Simulation summary

Formula & System & Method & Remark & Result \\
\hline
6H-SiC(000-1)/AuPb$_2$ interface & - & r2SCAN with HSE06 band edges & this method failed its lab check & E$_c$ − E$_F$ at the interface 1.71 eV; E$_F$ − E$_v$ at the interface 1.19 eV \\
ZnSnSb$_2$(100)/AgInTe$_2$(001), lattice match 2 & - & r2SCAN+rVV10 with dielectric-dependent hybrid r2SCAN band edges & not checked against measurements & valence band offset E$_v$(ZnSnSb$_2$) − E$_v$(AgInTe$_2$) 0.32 eV; conduction band offset E$_c$(ZnSnSb$_2$) − E$_c$(AgInTe$_2$) -0.28 eV \\
TiN(001)/SrO(001) interface & - & r2SCAN+rVV10 & - & interface distance d$_{int}$ 2.45 Å \\
SrNbO$_3$(010) on top of Si(100) & - & r2SCAN+rVV10 & this method failed a lab check: work of separation & work of separation 2.28 J m⁻² \\
P4/mbm RbAlF4(001) on P-1 Ca2V2O7(101) & - & r2SCAN+rVV10 with HSE06 band edges & - & valence band offset E$_v$(RbAlF$_4$) − E$_v$(Ca$_2$V$_2$O$_7$) -1.57 eV; conduction band offset E$_c$(RbAlF$_4$) − E$_c$(Ca$_2$V$_2$O$_7$) 3.58 eV \\
Ti(10-10) on top of cubic GeTe(100) & - & r2SCAN+rVV10 & this method failed a lab check: work of separation & work of separation 3.35 J m⁻² \\
InAlSb (In content 12.5%)/In$_{0.625}$Ga$_{0.375}$As$_{0.4375}$Sb$_{0.5625}$ heterostructure, (110) orientation, at the in-plane lattice constant of In$_{0.125}$Al$_{0.875}$Sb & - & HSE06 + spin-orbit coupling & a layer has next to no gap & conduction band offset E$_c$(In$_{0.625}$Ga$_{0.375}$As$_{0.4375}$Sb$_{0.5625}$) − E$_c$(In$_{0.125}$Al$_{0.875}$Sb) -1.240 eV; valence band offset E$_v$(In$_{0.125}$Al$_{0.875}$Sb) − E$_v$(In$_{0.625}$Ga$_{0.375}$As$_{0.4375}$Sb$_{0.5625}$) -0.205 eV; calculated energy gap of In$_{0.125}$Al$_{0.875}$Sb 1.493 eV; calculated energy gap of In$_{0.625}$Ga$_{0.375}$As$_{0.4375}$Sb$_{0.5625}$ 0.047 eV \\
6H-SiC(0001)/PdTe interface & - & r2SCAN & - & interface energy per unit area 0.97 J m⁻² \\
Ni(001)/Sn-ended CaSnO$_3$(010) interface & - & r2SCAN+rVV10 & this method failed a lab check: a work of adhesion's change between two substrates & work of separation 2.36 J m⁻²; work of adhesion W$_{ad}$ (at most 2γ_metal) 2.36 J m⁻²; wetting angle θ 101 deg \\
TiSi$_2$(010) (Fddd) on top of Ba$_5$Ta$_4$O$_{15}$(0001) & - & r2SCAN+rVV10 & this method failed a lab check: work of separation & work of separation 0.83 J m⁻² \\
a-ZrO$_2$/Pt$_3$Sb interface & - & r2SCAN & a learned potential made the glass & workfunction of the detached gate metal 4.710 eV; unrelaxed W$_{ad}$ 0.547 J m⁻² \\
WSe$_2$/ZrSe$_3$ van der Waals heterostructure & - & r2SCAN+rVV10 with HSE06 band edges & - & conduction band offset E$_c$(WSe$_2$) − E$_c$(ZrSe$_3$) 1.033 eV \\
ZnCdS (Zn content 43.75%)/Zn$_{0.5625}$Mg$_{0.4375}$S$_{0.5}$Se$_{0.5}$ heterostructure, (001) orientation, at the in-plane lattice constant of GaAs & - & HSE06 + spin-orbit coupling & - & conduction band offset E$_c$(Zn$_{0.5625}$Mg$_{0.4375}$S$_{0.5}$Se$_{0.5}$) − E$_c$(Zn$_{0.4375}$Cd$_{0.5625}$S) 0.676 eV; valence band offset E$_v$(Zn$_{0.4375}$Cd$_{0.5625}$S) − E$_v$(Zn$_{0.5625}$Mg$_{0.4375}$S$_{0.5}$Se$_{0.5}$) -0.040 eV; calculated energy gap of Zn$_{0.4375}$Cd$_{0.5625}$S 2.510 eV; calculated energy gap of Zn$_{0.5625}$Mg$_{0.4375}$S$_{0.5}$Se$_{0.5}$ 3.146 eV \\
InAlAs$_2$(001)/Nb$_5$Si$_3$ interface & - & r2SCAN with HSE06 band edges & this method failed its lab check & E$_c$ − E$_F$ at the interface 0.63 eV; E$_F$ − E$_v$ at the interface 0.73 eV \\
a-Si$_{0.5}$Y$_{0.5}$O$_{1.5}$N$_{0.17}$/GaN & - & r2SCAN with hybrid band edges & a learned potential made the glass & valence band offset E$_v$(GaN) − E$_v$(Si$_{0.5}$Y$_{0.5}$O$_{1.5}$N$_{0.17}$) 0.633 eV \\
crystalline Mo3YN4 on amorphous ZrO2 with 4.5 O/nm² between them & - & r2SCAN with HSE06 band edges & a learned potential made the glass; doubtful & E$_F$ − E$_v$ at the interface 3.329 eV \\
interfacial Fe occupying the Ga site at the Pt(110)/β-Ga$_2$O$_3$(100) contact & areal density 1.89 × 10¹⁴ cm⁻² & r2SCAN & a nearly equal site gives another shift; an idealized interface; this method failed its lab check on Si and Ge & n-type SBH 0.72 eV; p-type SBH 2.30 eV \\
ZnO(10-10)/Nb$_3$Os interface & - & r2SCAN with HSE06 band edges & this method failed its lab check & E$_c$ − E$_F$ at the interface 0.02 eV; E$_F$ − E$_v$ at the interface 2.48 eV \\
IrSi on CdS(10-10) & - & r2SCAN & - & interface energy per unit area 1.67 J m⁻² \\
Fm-3m TaC(100) on Pm-3n Mo3Ge(100) & - & r2SCAN+rVV10 & - & work of separation 2.86 J m⁻²; smallest cross-interface atomic separation 2.04 Å; ΔΦ (TaC relative to Mo$_3$Ge) -0.50 eV \\
rhombohedral InSe(0001)/BaAl$_2$O$_4$(0001) & - & r2SCAN+rVV10 with HSE06 band edges & - & valence band offset E$_v$(InSe) − E$_v$(BaAl$_2$O$_4$) 1.11 eV; conduction band offset E$_c$(InSe) − E$_c$(BaAl$_2$O$_4$) -3.40 eV \\
AlGaAs$_2$(110)/Pt$_3$Sn interface & - & r2SCAN & - & interface energy per unit area 0.09 J m⁻² \\
ZnSe(001)/TaIr$_3$ interface & - & r2SCAN & - & interface energy per unit area 1.71 J m⁻² \\
Pm-3m TiRu(100) on Fm-3m RbBr(100) & - & r2SCAN+rVV10 & - & smallest cross-interface atomic separation 2.91 Å; dipole potential step across the interface 1.92 eV \\